| formula | system | theory | remark | density of states at the Fermi level in cation plane 7 [per eV per cation] | density of states at the Fermi level in cation plane 8 [per eV per cation] |
|---|---|---|---|---|---|
| shorted capacitor of (0001)-oriented wurtzite-type AlN with (001)-oriented, SrO-terminated SrRuO3 electrodes | 8 cation planes thick, cubic perovskite SrRuO3 strained to fit the film, abrupt single-domain model, planes counted from the interface that the polarization points away from | r²SCAN+rVV10 | not checked against measurements; an electrode reconstructed | 0.00017 | 0.00088 |